DFT results

Task: estimate the r²SCAN result for Co2Cu7 (P-31m) (remark: doubtful: it includes the strain energy of another functional's geometry).
Answer: formation enthalpy 0.09 eV atom⁻¹

Task: estimate the TM result for CSe₂Ti₆ (#12).
Answer: formation enthalpy -0.87 eV atom⁻¹

Task: estimate the HSE06 result for CrMoPAs3 (Cm).
Answer: formation enthalpy -0.14 eV atom⁻¹

Q: What does rev-vdW-DF2 give for Cu₂Ga₃Ti₃ (#189) (remark: doubtful: it includes the strain energy of another functional's geometry)?
A: The formation enthalpy is -0.30 eV atom⁻¹.

Task: estimate the MACE-MPA-0 (machine-learned potential) result for GePbTe₆ (#123).
Answer: formation enthalpy -0.09 eV atom⁻¹

Task: estimate the LDA result for Au₂CuZn (#123) (remark: doubtful: it includes the strain energy of another functional's geometry).
Answer: formation enthalpy -0.14 eV atom⁻¹

Q: What does r²SCAN give for Al₂N₄SnZn (#1)?
A: The formation enthalpy is -0.78 eV atom⁻¹.

Q: What does GGA-PBEsol give for Ni2AgCu2 (I4mm)?
A: The formation enthalpy is 0.10 eV atom⁻¹.

Task: estimate the r²SCAN result for As₃BiC₂Y₈ (#38).
Answer: formation enthalpy -0.98 eV atom⁻¹

Q: What does GGA-PBEsol give for MgPb₄S₂Se₃ (#160)?
A: The formation enthalpy is -0.50 eV atom⁻¹.

Task: estimate the WC result for InSr₂ (#189).
Answer: formation enthalpy -0.33 eV atom⁻¹

Q: What does r²SCAN give for In₂O₅SeSr₃ (#123)?
A: The formation enthalpy is -2.34 eV atom⁻¹.

Task: estimate the r²SCAN result for BeSeTe₂Zn₂ (#44).
Answer: formation enthalpy -0.61 eV atom⁻¹

Q: What does GGA-PBEsol give for SrLi6Zn4 (P-6m2)?
A: The formation enthalpy is -0.08 eV atom⁻¹.

Q: What does r²SCAN give for CSr₃ (#67)?
A: The formation enthalpy is 0.50 eV atom⁻¹.

Q: What does BEEF-vdW give for Sc3Hf2TiIr6 (Cmmm)?
A: The formation enthalpy is -0.96 eV atom⁻¹.

Q: What does r²SCAN give for BiSbSc₂ (#187)?
A: The formation enthalpy is -1.00 eV atom⁻¹.

Task: estimate the GGA-PBEsol result for Cd₆HgS₇ (#160).
Answer: formation enthalpy -0.56 eV atom⁻¹

Task: estimate the r²SCAN result for Al₂Mg₂Te₅ (#164) (remark: doubtful: it includes the strain energy of another functional's geometry).
Answer: formation enthalpy -0.75 eV atom⁻¹

Q: What does PET-MAD-S 1.6 (machine-learned potential) give for VAgZn6 (P4/mmm) (remark: doubtful: it relaxed to a cell whose proportions differ from the given one's by over 8%)?
A: The formation enthalpy is -0.02 eV atom⁻¹.

Task: estimate the GGA-PBEsol result for Au₄FeMnPd₃ (#2) (ordered, space group P1̄, 100% unlike pairs).
Answer: formation enthalpy -0.09 eV atom⁻¹

Task: estimate the r²SCAN result for Fe₃Hf₄Zn (#123).
Answer: formation enthalpy -0.14 eV atom⁻¹

Task: estimate the r²SCAN result for Ag3Rh3Co6Al4 (Cm).
Answer: formation enthalpy -0.16 eV atom⁻¹

Task: estimate the RPA@r2SCAN result for ReV (#74).
Answer: formation enthalpy -0.34 eV atom⁻¹